| compound | system | method | remark | result |
|---|---|---|---|---|
| surface reaction BH2_ads → BH_ads + H_ads on single-crystal Mo(110) | - | r²SCAN+rVV10//rev-vdW-DF2 | not checked against measurements | reaction energy (each species adsorbed separately) 0.04 eV |
| amorphous Al2O3 with 7.2 OH per 100 Å² of surface | reaction MoO2Br2 → MoO2Br* + Br* at a full inhibitor layer of acetylacetone (enol) (bound by Hacac + OH* → C5H7O2* + H2O; 3.6 per nm²), less one molecule per cell,, 1.11 nm² cell | HSE06-D3(BJ)//r²SCAN+rVV10 | not checked against measurements; a product has no bond to the surface, and might desorb; one patch of a glass that a learned potential made; the slab has a lower form | reaction energy (from the separated reactants to the adsorbed products) -1.37 eV |
| Si(001)-(2×1):H surface, apart from the reacting sites | reaction Si2H5* + H* → SiH2* + SiH4(g) (elimination from an adsorbed fragment; the group's SiH3 leaves with the other site's H) at neighbouring atoms of two dimers in one row (Si-Si2H5 and Si-H), 2.36 nm² cell | r²SCAN+rVV10 | not checked against measurements | reaction energy (to the separated products) 1.25 eV; reaction energy (to the adsorbed products, before desorption) 1.02 eV; desorption energy of the gaseous product 0.23 eV |
| surface reaction CHCHCHCHCO_ads → CCHCHCHCO_ads + H_ads on single-crystal Co(0001) | - | optB88-vdW//rev-vdW-DF2 | not checked against measurements | reaction energy (each species adsorbed separately) -0.11 eV |
| the reaction SiH2I2* → SiH2I* + I* on Si-terminated Mo3Si(110) | - | RPBE//rev-vdW-DF2 | not checked against measurements | reaction energy (each species adsorbed separately) -0.06 eV |
| amorphous SiO2 with 4.1 OH per 100 Å² of surface | reaction [C2H3O2]* + MoOCl4 → Cl* + [C2H3O2]MoOCl3 at a full inhibitor layer of acetic acid (bound by AcOH + OH* → C2H3O2* + H2O; 3.4 per nm²), less one molecule per cell,, 1.45 nm² cell | r²SCAN+rVV10 | not checked against measurements; one patch of a glass that a learned potential made; the slab has a lower form | reaction energy (from the separated reactants to the adsorbed products) -0.64 eV; reaction energy (from the separated reactants to the separated products) 0.14 eV |
| reaction Al(CH3)2Cl* + IrCl(CO)3* → Al(CH3)2Cl2* + Ir(CO)3* on the Al/Ir-terminated IrAl(110) surface | - | RPBE//rev-vdW-DF2 | this method puts whole depositions too far uphill | reaction energy (each species adsorbed separately) -0.10 eV |
| clean Ge(001)-2×1 | reaction Ga (adatom) + Ge (top layer) → Ga (top layer) + Ge (adatom) (an adatom's exchange into the top layer), 2.56 nm² cell | r²SCAN+rVV10 | not checked against measurements | reaction energy 0.36 eV |
| COOH* → CO* + OH* on Al/Rh-terminated RhAl(110) | - | rev-vdW-DF2 | not checked against measurements | reaction energy (each species adsorbed separately) -0.88 eV |
| Ru(0001) (clean surface) | reaction Hf(OiPr)4 → C12H27HfO4* + H* (by C-H scission; Hf(OiPr)4 = tetraisopropoxohafnium) at a full inhibitor layer of (dimethylamino)trimethylsilane (bound by SiMe3(NMe2) → SiC5H14N* + ½ H2; 1.9 per nm²), 1.57 nm² cell | rev-vdW-DF2//r²SCAN+rVV10 | not checked against measurements; the inhibitors move aside, over an unknown barrier | reaction energy (from the separated reactants to the adsorbed products) -0.31 eV |
| dissociation of an adsorbed C6 chain into CCCCC* and C* on the Al-terminated Al3Ti(110) surface | chain-C6: a chain of bare carbon atoms | optB88-vdW//rev-vdW-DF2 | not checked against measurements | reaction energy (each species adsorbed separately) 0.26 eV |
| the reaction Al(CH2CHCH2)(CH3)2* → Al(CH2CHCH2)(CH3)* + CH3* on Al/Ni-terminated NiAl(110) | - | optB88-vdW//rev-vdW-DF2 | this method puts whole depositions too far uphill | reaction energy (each species adsorbed separately) 0.13 eV |